compound; case; method; shortest W–O bond length (central atom to ligand) [Å]; longest W–O distance from the central atom to a ligand [Å]; smallest oxygen–tungsten–oxygen angle [degrees]; widest O–W–O angle [degrees]
gaseous W(OMe)3; name: trimethoxotungsten; ωB97X-D3(BJ); 1.830; 1.878; 108; 144
gaseous WO2(OH)2⁻; doublet, anion of: dihydroxodioxotungsten; ωB97X-D3(BJ); 1.741; 2.004; 80; 115